Calculated properties

ordered In0.25Al0.75 in Cmmm / r²SCAN / N(E) within ~0.2 eV of EF: 0.380 states/eV per atom / Fermi-surface average of vF: 12.03 10⁵ m/s
Sr2CdWO6 in Pmmn / r2SCAN+D3(BJ)-ATM (remark: doubtful: it includes the strain energy of another functional's geometry) / formation enthalpy: -2.60 eV/atom
Pb4NF4Cl in Cm / rVV10 / electron effective mass: 0.70 m₀
CuCdFeF6 in P-31c / PBE+U / V/N: 13.7 Å³/atom
half-Heusler MgCuSb, under biaxial strain of -0.75% in the (001) plane / GGA-PBEsol (remark: without LO-TO splitting) / highest optical phonon frequency at Γ: 224 1/cm
spinel TiS2 / GFN1-xTB (tight binding) / lowest zone-center optical phonon frequency (negative if imaginary): 22.51 1/cm
Al2ZrO5 in Cmcm / GGA-PBEsol / V/N: 11.1 Å³/atom
CdN4 in C2/m / PET-MAD-S 1.6 (machine-learned potential) / formation enthalpy: 0.56 eV/atom
wurtzite AlN, uniaxial strain ε = +0.5% along [0001] / GGA-PBEsol / hole effective mass mh* harmonically averaged over directions: 0.654 m₀ / strain energy: 0.239 meV per atom / stress along the uniaxial loading direction (positive for tension): 1.575 GPa
ordered Ba0.5Sr0.5HfO3 in P4/mmm, P4/mmm ordering, 67% unlike pairs / HSE06@PBE / calculated E_gap: 5.44 eV
B5AlN6 in R3, -1% uniaxial strain along [0001] / GGA-PBE / unit cell dimension a: 4.620 Å / unit-cell edge length c: 12.92 Å / density: 3.443 g/cc / mean nearest-neighbour (NN) spacing: 1.593 Å / smallest first-neighbour distance of aluminum: 1.810 Å / largest Al–ligand distance in the first coordination shell: 1.812 Å
Zr3Al3C5 in P6_3/mmc, under biaxial strain of +2% in the (0001) plane, other dimensions fixed / GGA-PBEsol / N(E) within ~0.4 eV of EF: 0.100 states/eV per atom / strain energy: 15.58 meV per atom / mean in-plane stress (negative in compression): 9.931 GPa